{"formula": "6-cation-layer unsupported (112) slab of anatase TiO2 (space group I41/amd)", "case": "1 O removed per 29 Å² of each surface, with 2 Cl added in place of each", "xc": "one-shot HSE06 on r2SCAN+rVV10 orbitals and geometries", "remark": "not checked against measurements; these methods wrongly put other TiO2 phases below rutile", "energy relative to the bulk rutile (P42/mnm) phase and free HCl and H2O at 0 K [meV per cation]": 71.5, "bulk energy difference ΔE (parent crystal minus P42/mnm rutile) [meV per cation]": -90.5}